Computed values

According to r²SCAN+rVV10, tetragonal P42/nmc HfO₂ with Y and Nb substituting 6.25% and 6.25% of the cations, respectively (epitaxially strained to the (001) plane of the polar phase at -2% biaxial strain, in its own lowest-energy orientation, single Hf₂₈Y₂Nb₂O₆₄ SQS) (remark: this method missed its lab check; the tetragonal cell is distorted, and is tetragonal only on average) has a ΔE relative to the polar Pca2_1 film of 35.2 meV per formula unit.